Computed values

* IrCu (Cmmm): GGA-PBEsol DOS near E$_F$ (about ±0.2 eV) 0.966 states/eV per atom, ⟨v$_F$⟩ 4.241 10⁵ m/s